[DFT-HSE06] Si dangling bond (backed by three Si) with B in place of the Si near the interface of nitrided SiO2 on Si(001), 1.4 Å into the Si from interface 1 (remark: one site in one model; shallow levels aren't counted): stable charge state at the Si VBM = 0.00 e, stable charge state at the Si CBM = -1 e